* Ni3In3Sb2 [Pmm2]: PBE density of states within about 0.2 eV of the Fermi energy 0.629 states/eV per atom
* LaTi2BiO6 [R32], under biaxial strain of +1.6% in the (0001) plane: LDA density of states within about 0.2 eV of the Fermi energy 0.372 states/eV per atom
* MoPt [Pmma]: PBE density of states within about 0.2 eV of the Fermi energy 0.714 states/eV per atom, average Fermi velocity 3.801 10⁵ m/s
* TiOsP [P-62m], under biaxial strain of -2% in the (10-10) plane: rSCAN (remark: doubtful: the average over energy may be far from the value at the Fermi level itself, and can even change the other way) density of states within about 0.2 eV of the Fermi energy 0.656 states/eV per atom
* CrPbO4 [Cmmm], under biaxial strain of -1% in the (001) plane: PBEsol density of states within about 0.2 eV of the Fermi energy 0.449 states/eV per atom, DOS spin polarization near E_F 97.48 %, largest atomic spin magnetic moment 1.984 μ_B, E(ε) − E(0) 2.269 meV atom⁻¹, mean in-plane stress (negative in compression) -2.566 GPa
* ThCo2H2 [P6/mmm]: optB86b-vdW density of states within about 0.2 eV of the Fermi energy 0.727 states/eV per atom
* CrMnSe2 [P-3m1], under 10 GPa: PBE (remark: not the ground state) density of states within about 0.2 eV of the Fermi energy 0.503 states/eV per atom, DOS spin polarization near E_F -40.04 %, largest atomic spin magnetic moment 3.643 μ_B
* Cu2CdSnO4 [P-3m1]: PW91 density of states within about 0.2 eV of the Fermi energy 0.569 states/eV per atom, largest atomic spin magnetic moment 0.001 μ_B
* TiTaMoAl [F-43m]: PBEsol (remark: doubtful) density of states within about 0.2 eV of the Fermi energy 0.365 states/eV per atom, average Fermi velocity 2.246 10⁵ m/s
* RuCo2Si6 [P-3m1]: PBEsol density of states within about 0.2 eV of the Fermi energy 0.354 states/eV per atom
* Mn3Fe2Ni5 [P4/mmm]: LDA density of states within about 0.2 eV of the Fermi energy 1.039 states/eV per atom, DOS spin polarization near E_F -60.08 %, largest atomic spin magnetic moment 3.398 μ_B
* GeSiCSn [Pmm2]: r²SCAN density of states within about 0.2 eV of the Fermi energy 0.269 states/eV per atom, average Fermi velocity 8.498 10⁵ m/s
* Li2AgBi [F-43m], under uniaxial strain of +1.5% in the [001] direction, other dimensions fixed: LDA density of states within about 0.2 eV of the Fermi energy 0.077 states/eV per atom
* TcN [Pm-3m], at 6 GPa: PBE density of states within about 0.2 eV of the Fermi energy 0.647 states/eV per atom
* Co2NiSn [F-43m]: PW91 density of states within about 0.2 eV of the Fermi energy 1.537 states/eV per atom, average Fermi velocity 1.764 10⁵ m/s, DOS spin polarization near E_F -69.09 %, largest atomic spin magnetic moment 1.455 μ_B
* ordered CdSe0.2Te0.8 [I4/mmm], -1% [110] uniaxial strain: LDA density of states within about 0.2 eV of the Fermi energy 0.429 states/eV per atom
* calcium trisulfide (CaS3) [Pmm2]: r²SCAN (remark: doubtful) density of states within about 0.2 eV of the Fermi energy 0.140 states/eV per atom
* K2ZrWS6 [P4/mmm]: PBEsol density of states within about 0.2 eV of the Fermi energy 0.378 states/eV per atom
* HfZrSe2Te2, sheet: r²SCAN density of states within about 0.2 eV of the Fermi energy 0.116 states/eV per atom
* epsilon-Ag3Sn [Pmmn], +3% biaxial strain in the (010) plane: LDA density of states within about 0.2 eV of the Fermi energy 0.282 states/eV per atom
* CuIn2Te4 [I-4]: SCAN density of states within about 0.2 eV of the Fermi energy 0.498 states/eV per atom
* RhCd2 [P4/mmm], under biaxial strain of +0.8% in the (001) plane: r²SCAN density of states within about 0.2 eV of the Fermi energy 0.348 states/eV per atom, average Fermi velocity 7.676 10⁵ m/s
* TiMo2Si6 [C222]: PBEsol density of states within about 0.2 eV of the Fermi energy 0.388 states/eV per atom
* ordered Hf0.75Zr0.25 [Pmm2], under biaxial strain of +2.4% in the (010) plane, other dimensions fixed: WC density of states within about 0.2 eV of the Fermi energy 0.837 states/eV per atom, average Fermi velocity 3.361 10⁵ m/s
* ordered Ta0.5Nb0.5C [P4/mmm]: LDA density of states within about 0.2 eV of the Fermi energy 0.341 states/eV per atom, average Fermi velocity 8.401 10⁵ m/s
* Zr2NTe [Pmm2], under biaxial strain of -3% in the (100) plane: PBE density of states within about 0.2 eV of the Fermi energy 0.557 states/eV per atom, E(ε) − E(0) 30.62 meV atom⁻¹, mean in-plane stress (negative in compression) -9.216 GPa
* Sr2SnRuO6 [I4/m]: PBEsol density of states within about 0.2 eV of the Fermi energy 0.490 states/eV per atom, DOS spin polarization near E_F -99.74 %
* ordered Ga0.5Al0.5Bi [P3m1]: LDA density of states within about 0.2 eV of the Fermi energy 0.046 states/eV per atom
* TaAl [P4/mmm]: PBE density of states within about 0.2 eV of the Fermi energy 0.379 states/eV per atom, average Fermi velocity 5.663 10⁵ m/s, elastic stiffness constant C11 345.7 GPa, elastic stiffness constant C12 35.44 GPa, elastic stiffness constant C13 110.2 GPa, elastic stiffness constant C33 221.2 GPa
* MoF [Fm-3m], at 10 GPa: optB88-vdW density of states within about 0.2 eV of the Fermi energy 1.416 states/eV per atom, average Fermi velocity 3.621 10⁵ m/s
* AuBNCl [P3m1]: rev-vdW-DF2 (remark: doubtful) density of states within about 0.2 eV of the Fermi energy 0.330 states/eV per atom
* TaVC2 [P4/mmm]: PW91 density of states within about 0.2 eV of the Fermi energy 0.512 states/eV per atom, average Fermi velocity 5.133 10⁵ m/s